First-principles data

orthorhombic Fe₂CoPd₃ in Cmmm; DFT (r2SCAN); average Bader charge of Fe 0.65 e; average Bader charge of Co 0.30 e; average Bader charge of Pd -0.53 e